Computed values

compound & system & functional & remark & Hf magnetic moment (Hirshfeld) [Bohr magnetons] & total spin magnetic moment [Bohr magnetons] \\
\hline
one Hf atom on free-standing monolayer 1T-HfS2 with one S vacancy in the upper face & at the transition state for passing through & r²SCAN+rVV10 & the spin state depends on the k-mesh & 0.03 & 0 \\